Calculated properties

We ran r2SCAN-D4/SMD//B3LYP-D4 on the aqueous cleavage of the Si-O bond of Si(OH)2-O in the ring Si(OH)2O(Si(OH)2O)2 (a cluster model of strained SiO2) by OH⁻ (3 further explicit waters, etchant at 1 mol/L, associative path) (remark: this method missed its lab check) and found that its reactant-complex free energy at 25 °C, referenced to the free reactants is -44.9 kJ/mol, its Gibbs free energy of the first transition state (Si-O bond formation and 2 H transfers) relative to the separated reactants at 25 °C is 5.4 kJ/mol, its free energy ΔG of the reaction intermediate referenced to infinitely separated reactants (adduct, 25 °C) is -18.9 kJ/mol, its G(TS2) − G(separated reactants) for the Si–O bond-breaking step at 25 °C is 6.5 kJ/mol and its Gibbs free energy of the product complex relative to the separated reactants at 25 °C is -39.1 kJ/mol.
We ran LC-ωPBE-D3(BJ)/SMD//B3LYP-D4 on the aqueous cleavage of the Si-Si bond of Si(OSiH3)3-SiH3 (a cluster model of silicon under its native oxide) by water (3 additional explicit water molecules, pure water, associative mechanism) (remark: this method missed its lab check) and found that its reactant-complex free energy at 25 °C, referenced to the free reactants is 30.0 kJ/mol, its Gibbs free energy of the first transition state (Si-O bond formation and 2 H transfers) relative to the separated reactants at 25 °C is 93.3 kJ/mol, its Gibbs energy change from the separated reactants to the first intermediate (adduct) at 25 °C is 82.0 kJ/mol, its G(TS2) − G(separated reactants) for H transfer at 25 °C is 83.9 kJ/mol, its free energy of intermediate 2 (an adduct) with respect to the isolated reactants at 25 °C is 77.5 kJ/mol and its Gibbs energy of the third transition state relative to the separated reactants (Si-Si breaks and H transfer, 25 °C) is 126.5 kJ/mol.
When Si–O bond cleavage in Si(OH)₃-OAl(OH)₂(H₂O) (aluminum silicate cluster model) by HF in aqueous solution (3 additional explicit water molecules, 1 M etchant, associative mechanism) is calculated with PBE0-D3(BJ)/SMD//B3LYP-D4 (remark: this method missed its lab check; includes the metal's uptake of water; the metal may hold too few waters; forms with a further bridge, which can be much lower, were left out), the reactant-complex free energy at 25 °C, referenced to the free reactants is -25.6 kJ/mol, the Gibbs free energy of the first transition state (Si-F bond formation and 2 H transfers) relative to the separated reactants at 25 °C is 37.8 kJ/mol, the Gibbs energy change from the separated reactants to the first intermediate (adduct) at 25 °C is 30.6 kJ/mol, the free energy of intermediate 2 (an adduct) with respect to the isolated reactants at 25 °C is 11.8 kJ/mol, the Gibbs free energy of TS3 (H transfer) relative to the separated reactants at 25 °C is 23.4 kJ/mol and the G(INT3, adduct) − G(separated reactants) at 25 °C is 21.2 kJ/mol.
When Si–N bond cleavage in Si(NHSiH₃)₂F-NHSiH₃ (a silicon nitride cluster model) by HF₂⁻ with NH₄⁺ in aqueous solution (reactants plus 3 explicit H2O, preformed etchant complex conc. 1 M, associative mechanism) is calculated with r2SCAN-D4/SMD//B3LYP-D4 (remark: this method missed its lab check), the reactant-complex free energy at 25 °C, referenced to the free reactants is 25.8 kJ/mol, the Gibbs free energy of the first transition state (Si-F bond formation) relative to the separated reactants at 25 °C is 40.1 kJ/mol, the Gibbs energy change from the separated reactants to the first intermediate (adduct) at 25 °C is 11.3 kJ/mol, the free energy of the second transition state (2 hydrogen transfers) with respect to the isolated reactants at 25 °C is 16.9 kJ/mol, the free energy of intermediate 2 (an adduct) with respect to the isolated reactants at 25 °C is -5.0 kJ/mol and the relative Gibbs energy of TS3 (Si-N scission, 25 °C, separated reactants = 0) is 15.1 kJ/mol.
When water-induced Si–Si bond scission in the Si(SiH₃)₂F-SiH₃ cluster model of silicon in aqueous solution (3 additional explicit water molecules, pure water, associative mechanism) is calculated with ωB97M-V/C-PCM//B3LYP-D4 (remark: this method missed its lab check), the reactant-complex free energy at 25 °C, referenced to the free reactants is 19.1 kJ/mol, the free energy ΔG of the reaction intermediate referenced to infinitely separated reactants (adduct, 25 °C) is 86.3 kJ/mol, the ΔG(TS2) vs. separated reactants (Si–Si cleavage, 2 H transfers, 25 °C) is 115.3 kJ/mol and the Gibbs free energy of the product complex relative to the separated reactants at 25 °C is -72.3 kJ/mol.
When the aqueous cleavage of the Ti-N bond of Ti(OOH)(OH)2-NHTi(OH)3 (a cluster model of titanium nitride in peroxide) by HCl (explicit solvation by 3 extra waters, 1 molar etchant in preassociated form, bond from metal to entering group formed first) is calculated with PBE0-D3(BJ)/SMD//B3LYP-D4 (remark: this method missed its lab check; includes the metal's uptake of water; the metal may hold too few waters; forms with a further bridge, which can be much lower, were left out), the reactant-complex free energy at 25 °C, referenced to the free reactants is -20.0 kJ/mol, the Gibbs free energy of the first transition state (Ti-Cl bond formation) relative to the separated reactants at 25 °C is 20.8 kJ/mol, the Gibbs free energy of the intermediate (bond intact, new non-water ligand on the metal) relative to the separated reactants at 25 °C is -15.6 kJ/mol, the G(TS2) − G(separated reactants) for the Ti–N bond-breaking step at 25 °C is 9.5 kJ/mol and the Gibbs free energy of the product complex relative to the separated reactants at 25 °C is -64.1 kJ/mol.
We ran r2SCAN-D4/SMD//B3LYP-D4 on neutral Ge–O bond hydrolysis in GeCl(OH)₂–OGeH₃ (GeO₂ cluster model) in water (3 additional explicit water molecules, pure water, associative mechanism) (remark: this method missed its lab check) and found that its reactant-complex free energy at 25 °C, referenced to the free reactants is 7.1 kJ/mol, its Gibbs free energy of the first transition state (Ge-O bond formation) relative to the separated reactants at 25 °C is 20.0 kJ/mol, its Gibbs energy change from the separated reactants to the first intermediate (adduct) at 25 °C is 4.6 kJ/mol, its free energy of intermediate 2 (an adduct) with respect to the isolated reactants at 25 °C is 11.5 kJ/mol, its G(INT3, adduct) − G(separated reactants) at 25 °C is 4.2 kJ/mol and its free energy of the Ge–O bond-breaking transition state TS4 relative to the isolated reactants at 25 °C is 26.0 kJ/mol.
We ran r2SCAN-D4/SMD//B3LYP-D4 on the aqueous cleavage of the Si-O bond of SiH-O at a corner of the cage Si4O6, whose other corners bear H (a cluster model of hydrogen silsesquioxane) by H3PO4 (3 additional explicit water molecules, 1 M etchant, associative mechanism) (remark: this method missed its lab check) and found that its reactant-complex free energy at 25 °C, referenced to the free reactants is 27.4 kJ/mol, its free energy ΔG of the reaction intermediate referenced to infinitely separated reactants (adduct, 25 °C) is 34.3 kJ/mol, its ΔG(TS2, Si–O cleavage + 2 H transfers) vs. separated reactants at 25 °C is 33.1 kJ/mol and its Gibbs free energy of the product complex relative to the separated reactants at 25 °C is -64.9 kJ/mol.
When the aqueous cleavage of the Si-F bond of Si(OSiH3)3-F (a cluster model of fluorinated SiO2) by H3PO4 (3 additional explicit water molecules, 1 M etchant, associative mechanism) is calculated with LC-ωPBE-D3(BJ)/SMD//B3LYP-D4 (remark: this method missed its lab check), the reactant-complex free energy at 25 °C, referenced to the free reactants is 29.2 kJ/mol, the free energy ΔG of the reaction intermediate referenced to infinitely separated reactants (adduct, 25 °C) is 46.1 kJ/mol, the ΔG‡ of the second TS (Si–F scission with H transfer, 25 °C) measured from the separated reactants is 70.8 kJ/mol and the Gibbs free energy of the product complex relative to the separated reactants at 25 °C is 34.2 kJ/mol.
We ran ωB97M-V/C-PCM//B3LYP-D4 on Si-C bond breaking by aqueous F⁻ etchant on SiC or SiCO (both represented by the Si(CH₂SiH₃)(OH)₂-CH₂SiH₃ cluster) (3 additional explicit water molecules, 1 M etchant, associative mechanism) (remark: this method missed its lab check) and found that its reactant-complex free energy at 25 °C, referenced to the free reactants is 13.8 kJ/mol, its Gibbs free energy of the first transition state (Si-F bond formation) relative to the separated reactants at 25 °C is 54.6 kJ/mol, its free energy ΔG of the reaction intermediate referenced to infinitely separated reactants (adduct, 25 °C) is 47.9 kJ/mol, its relative free energy of TS2 at 25 °C (Si-C cleavage and H transfer, separated reactants taken as zero) is 133.0 kJ/mol and its Gibbs free energy of the product complex relative to the separated reactants at 25 °C is -56.3 kJ/mol.
We ran LC-ωPBE-D3(BJ)/SMD//B3LYP-D4 on water attack on Si(SiH₃)₂(OH)-H (a cluster analogue of silicon) with Si–H bond rupture in aqueous media (3 additional explicit water molecules, pure water, associative mechanism) (remark: this method missed its lab check) and found that its reactant-complex free energy at 25 °C, referenced to the free reactants is 10.4 kJ/mol, its free energy ΔG of the reaction intermediate referenced to infinitely separated reactants (adduct, 25 °C) is 97.7 kJ/mol, its free energy of the second transition state (Si–H bond breaking and hydrogen transfer) with respect to the isolated reactants at 25 °C is 100.5 kJ/mol and its Gibbs free energy of the product complex relative to the separated reactants at 25 °C is -56.6 kJ/mol.
When the aqueous cleavage of the Ge-H bond of Ge(SiH3)2(OH)-H (a cluster model of SiGe) by HF2⁻ (3 further explicit waters, etchant at 1 mol/L, direct path with no adduct) is calculated with PBE0-D3(BJ)/SMD//B3LYP-D4 (remark: this method missed its lab check), the reactant-complex free energy at 25 °C, referenced to the free reactants is 19.9 kJ/mol, the free energy barrier measured from the isolated reactants at 25 °C for forming Ge–F and breaking Ge–H with H transfer is 108.1 kJ/mol and the Gibbs free energy of the product complex relative to the separated reactants at 25 °C is 12.6 kJ/mol.
We ran ωB97M-V/SMD//B3LYP-D4 on hydrolytic Si–N scission mediated by aqueous NH₃ in a Si(OH)₃-NH₂ cluster representing silicon nitride (3 additional explicit water molecules, 1 M etchant, associative mechanism) (remark: this method missed its lab check) and found that its reactant-complex free energy at 25 °C, referenced to the free reactants is 27.9 kJ/mol, its first transition-state free energy with respect to infinitely separated reactants (silicon–oxygen bond formation and hydrogen transfer, 25 °C) is 44.3 kJ/mol, its Gibbs energy change from the separated reactants to the first intermediate (adduct) at 25 °C is 18.5 kJ/mol, its free energy of intermediate 2 (an adduct) with respect to the isolated reactants at 25 °C is -2.4 kJ/mol, its relative Gibbs energy of TS3 (Si-N scission, 25 °C, separated reactants = 0) is 7.7 kJ/mol and its Gibbs free energy of the product complex relative to the separated reactants at 25 °C is -35.8 kJ/mol.
When the aqueous cleavage of the Ge-H bond of GeH(SiH3)(OH)-H (a cluster model of SiGe) by OH⁻ (3 further explicit waters, etchant at 1 mol/L, associative path) is calculated with LC-ωPBE-D3(BJ)/SMD//B3LYP-D4 (remark: this method missed its lab check), the reactant-complex free energy at 25 °C, referenced to the free reactants is 16.5 kJ/mol, the first transition-state free energy with respect to infinitely separated reactants (germanium–oxygen bond formation and hydrogen transfer, 25 °C) is 44.5 kJ/mol, the Gibbs energy change from the separated reactants to the first intermediate (adduct) at 25 °C is 39.3 kJ/mol, the free energy of intermediate 2, with the bond cleaved and a new group on the centre, relative to the isolated reactants at 25 °C is 93.7 kJ/mol, the Gibbs free energy of TS3 (H transfer) relative to the separated reactants at 25 °C is 99.8 kJ/mol and the Gibbs free energy of the product complex relative to the separated reactants at 25 °C is 13.3 kJ/mol.
When aqueous-phase Si–N bond cleavage by H2O, aided by ethylenediamine, in the SiN_x model cluster Si(NHSiH₃)₃-NH₂ (3 additional explicit water molecules, 1 M etchant, associative mechanism) is calculated with ωB97M-V/C-PCM//B3LYP-D4 (remark: this method missed its lab check), the reactant-complex free energy at 25 °C, referenced to the free reactants is 21.3 kJ/mol, the first transition-state free energy with respect to infinitely separated reactants (silicon–oxygen bond formation and hydrogen transfer, 25 °C) is 70.3 kJ/mol, the Gibbs energy change from the separated reactants to the first intermediate (adduct) at 25 °C is 55.9 kJ/mol, the G(TS2) − G(separated reactants) for H transfer at 25 °C is 67.4 kJ/mol, the free energy of intermediate 2 (an adduct) with respect to the isolated reactants at 25 °C is 23.5 kJ/mol and the Gibbs free energy of the product complex relative to the separated reactants at 25 °C is -27.8 kJ/mol.
When Si-O cleavage by aqueous HO₂⁻ (O-O bond preserved) in a Si(OH)F₂-OSiH₃ cluster representing SiO₂ (3 additional explicit water molecules, 1 M etchant, associative mechanism) is calculated with ωB97M-V/SMD//B3LYP-D4 (remark: this method missed its lab check), the reactant-complex free energy at 25 °C, referenced to the free reactants is -37.3 kJ/mol, the Gibbs free energy of the first transition state (Si-O bond formation) relative to the separated reactants at 25 °C is 8.2 kJ/mol, the Gibbs energy change from the separated reactants to the first intermediate (adduct) at 25 °C is -38.2 kJ/mol, the Gibbs free energy of TS2 (Si–O bond formation) relative to the separated reactants at 25 °C is -7.1 kJ/mol, the free energy of intermediate 2 (an adduct) with respect to the isolated reactants at 25 °C is -8.5 kJ/mol and the relative free energy of TS3 (2 H transfers, 25 °C, isolated reactants = 0) is 32.0 kJ/mol.
We ran PBE0-D3(BJ)/SMD//B3LYP-D4 on the aqueous cleavage of the Si-O bond of Si(OH)2F-OSiH3 (a cluster model of SiO2) by water (helped by NH3) (3 further explicit waters, etchant at 1 mol/L, associative path) (remark: this method missed its lab check) and found that its reactant-complex free energy at 25 °C, referenced to the free reactants is 2.3 kJ/mol, its first transition-state free energy with respect to infinitely separated reactants (silicon–oxygen bond formation and hydrogen transfer, 25 °C) is 41.1 kJ/mol, its free energy ΔG of the reaction intermediate referenced to infinitely separated reactants (adduct, 25 °C) is 8.9 kJ/mol, its G(TS2) − G(separated reactants) for the Si–O bond-breaking step at 25 °C is 42.7 kJ/mol and its Gibbs free energy of the product complex relative to the separated reactants at 25 °C is 3.9 kJ/mol.
We ran PBE0-D3(BJ)/SMD//B3LYP-D4 on Si–C acid hydrolysis by H₃O⁺(aq) in SiC or SiCO modeled as a Si(OH)₃-CH₂SiH₃ cluster (1 M etchant, +4 explicit H2O, direct reaction, no adduct formed) (remark: this method missed its lab check; probably too high, as the hydronium must stay beside the bond) and found that its reactant-complex free energy at 25 °C, referenced to the free reactants is 16.1 kJ/mol, its free energy of activation for step 1 (hydrogen transfer) relative to the separate reactants at 25 °C is 151.2 kJ/mol, its G(intermediate) − G(separated reactants) with the bond still intact at 25 °C is 127.2 kJ/mol, its Gibbs energy of the second transition state relative to the separated reactants (Si-O forms, Si-C breaks and H transfer, 25 °C) is 147.3 kJ/mol and its Gibbs free energy of the product complex relative to the separated reactants at 25 °C is -48.8 kJ/mol.
We ran ωB97M-V/SMD//B3LYP-D4 on the cleavage of the Ge–Ge bond in GeH(GeH₃)F-GeH₃ (Ge cluster model) by HF in aqueous solution (3 additional explicit water molecules, 1 M etchant, associative mechanism) (remark: this method missed its lab check) and found that its reactant-complex free energy at 25 °C, referenced to the free reactants is 25.0 kJ/mol, its Gibbs energy change from the separated reactants to the first intermediate (adduct) at 25 °C is 46.1 kJ/mol, its free energy of intermediate 2, with the bond cleaved and a new group on the centre, relative to the isolated reactants at 25 °C is 144.5 kJ/mol and its Gibbs free energy of the product complex relative to the separated reactants at 25 °C is 8.8 kJ/mol.
We ran LC-ωPBE-D3(BJ)/SMD//B3LYP-D4 on the aqueous cleavage of the Si-O bond of Si(NH2)(OH)2-OSiH3 (a cluster model of silicon oxynitride) by HF with H3O⁺ (3 further explicit waters, etchant at 1 mol/L, its parts already together, associative path) (remark: this method missed its lab check) and found that its reactant-complex free energy at 25 °C, referenced to the free reactants is -21.0 kJ/mol, its Gibbs free energy of the first transition state (Si-F bond formation) relative to the separated reactants at 25 °C is -2.4 kJ/mol, its free energy ΔG of the reaction intermediate referenced to infinitely separated reactants (adduct, 25 °C) is -55.5 kJ/mol, its ΔG‡ of the second TS (Si–O scission with H transfer, 25 °C) measured from the separated reactants is -4.4 kJ/mol and its Gibbs free energy of the product complex relative to the separated reactants at 25 °C is -31.4 kJ/mol.
We ran PBE0-D3(BJ)/SMD//B3LYP-D4 on Si–Si bond rupture in aqueous medium with HF as the etching species (silicon represented by the cluster Si(SiH₃)(OH)F–SiH₃) (3 additional explicit water molecules, 1 M etchant, associative mechanism) (remark: this method missed its lab check) and found that its reactant-complex free energy at 25 °C, referenced to the free reactants is 14.1 kJ/mol, its Gibbs free energy of the first transition state (Si-F bond formation and 2 H transfers) relative to the separated reactants at 25 °C is 33.6 kJ/mol, its Gibbs energy change from the separated reactants to the first intermediate (adduct) at 25 °C is 26.4 kJ/mol, its ΔG_TS2 (Si-Si breaking, T = 25 °C, relative to the free reactants) is 76.3 kJ/mol, its free energy of intermediate 2, with the bond cleaved and a new group on the centre, relative to the isolated reactants at 25 °C is 60.8 kJ/mol and its Gibbs free energy of the product complex relative to the separated reactants at 25 °C is -88.5 kJ/mol.
We ran ωB97M-V/C-PCM//B3LYP-D4 on the oxidative attack of aqueous HO₂⁻ on the Si–Ge bond of the Si(SiH₃)₂(OH)–GeH₃ cluster model of SiGe (3 extra explicit H2O, [etchant] = 1 M, multistep oxidation pathway) (remark: this method missed its lab check) and found that its reactant-complex free energy at 25 °C, referenced to the free reactants is 15.7 kJ/mol, its free energy ΔG of the reaction intermediate referenced to infinitely separated reactants (adduct, 25 °C) is -19.8 kJ/mol, its ΔG(TS2) vs. separated reactants (Ge–O forming, Si–Ge and O–O breaking, H transfer, 25 °C) is 5.9 kJ/mol and its Gibbs free energy of the product complex relative to the separated reactants at 25 °C is -447.6 kJ/mol.
We ran ωB97M-V/SMD//B3LYP-D4 on Ga–P bond scission in Ga(OH)₂(H₂O)-PH₂, a molecular model of GaP, via acidic hydrolysis with H₃O⁺ in water (6 extra explicit H2O, [etchant] = 1 M, hydrolysis pathway) (remark: this method missed its lab check; includes the metal's uptake of water; the metal may hold too few waters) and found that its reactant-complex free energy at 25 °C, referenced to the free reactants is -31.3 kJ/mol, its Gibbs energy of the first transition state relative to the separated reactants (2 H transfers, 25 °C) is 40.5 kJ/mol, its G_INT − ΣG(isolated reactants) at 25 °C for the intact-bond intermediate with nothing new on the metal apart from water is -14.5 kJ/mol and its Gibbs free energy of the product complex relative to the separated reactants at 25 °C is -29.1 kJ/mol.
When Ge–Si bond cleavage in GeH₂(OH)-SiH₃ (a cluster model of SiGe) by HF in aqueous solution (1 M etchant, +3 explicit H2O, direct reaction, no adduct formed) is calculated with PBE0-D3(BJ)/SMD//B3LYP-D4 (remark: this method missed its lab check), the reactant-complex free energy at 25 °C, referenced to the free reactants is 12.0 kJ/mol, the Gibbs free energy of the transition state (Ge–F formation, Ge–Si cleavage, 4 H transfers) relative to the separated reactants at 25 °C is 146.4 kJ/mol and the Gibbs free energy of the product complex relative to the separated reactants at 25 °C is -0.3 kJ/mol.